Calculated properties

We ran HSE06+D3(BJ) on Ti3STe5 (No. 156) (+2% biaxial strain in the (0001) plane) and found that its near-Fermi-level density of states (DOS, window half-width ≈ 0.2 eV) is 0.213 states/eV per atom.
When C6H14N2 (No. 14) (+2.25% biaxial strain in the (001) plane) is calculated with HSE06+D3, the CBM effective mass is 1.37 m₀.
When Pb2SnZnTe4 (No. 123) (at 6 GPa) is calculated with mBEEF, the near-Fermi-level density of states (DOS, window half-width ≈ 0.2 eV) is 0.191 states/eV per atom.
We ran PET-OMat-S (machine-learned potential) on KGeBi (No. 186) and found that its G_H is 9.88 GPa, its Young's modulus (Voigt–Reuss–Hill average) is 25.59 GPa, its second-order elastic constant C11 is 39.78 GPa, its second-order elastic constant C12 is 15.58 GPa, its second-order elastic constant C13 is 12.50 GPa and its second-order elastic constant C33 is 29.56 GPa.
When Pt2Ge2TeSe (No. 4) (+2% uniaxial strain along [010]) is calculated with PBEsol, the volume is 19.5 Å³ per atom.
We ran TPSS on NaLiHfF6 (No. 149) and found that its theoretical minimum vertical band gap is 8.234 eV.
We ran PBEsol on RuPd3Ni2Si3 (No. 38) and found that its near-Fermi-level density of states (DOS, window half-width ≈ 0.2 eV) is 0.494 states/eV per atom, its G_H is 61.55 GPa, its Young's modulus (Voigt–Reuss–Hill average) is 168.4 GPa, its polycrystalline Poisson's ratio ν (Hill average) is 0.368, its longitudinal acoustic velocity (polycrystalline average) is 5.736 km/s and its isotropic aggregate V_S is 2.621 km/s.
When Au3AsSe3 (No. 161) is calculated with r2SCAN, the volume is 24.3 Å³ per atom.